Computed values

At the PET-OMAD-S (machine-learned potential) level, CdHg3S4 in Pc shows an energy relative to the ordered I4̄2m structure of -0.405 meV atom⁻¹. According to LDA, TiLi₂Ag₂S₄ in Aem2, #39 (remark: doubtful: it includes the strain energy of another functional's geometry) has an energy relative to the ordered I4̄2m structure of -24.88 meV atom⁻¹. At the MS2 level, ZnCdCa₂Se₄ in Amm2, #38 (remark: doubtful: it includes the strain energy of another functional's geometry) shows an energy relative to the ordered I4̄2m structure of 10.24 meV atom⁻¹. According to r2SCAN, SnHgCu₂S₄ in C2, #5 has an energy relative to the ordered I4̄2m structure of 3.790 meV atom⁻¹. According to HSE06, Mg2SnSiN4 in Aem2 has an energy relative to the ordered I4̄2m structure of 19.19 meV atom⁻¹. According to SCAN0, ordered In₀.₇₅Al₀.₂₅Sb in Amm2, #38 (remark: doubtful: it includes the strain energy of another functional's geometry) has an energy relative to the ordered I4̄2m structure of 7.198 meV atom⁻¹. According to revM06, Cu2CdHfSe4 in P1 (remark: doubtful: it includes the strain energy of another functional's geometry) has an energy relative to the ordered I4̄2m structure of 85.30 meV atom⁻¹. According to HSE06, SnIn₂MgAs₄ in Aem2, #39 has an energy relative to the ordered I4̄2m structure of 10.07 meV atom⁻¹.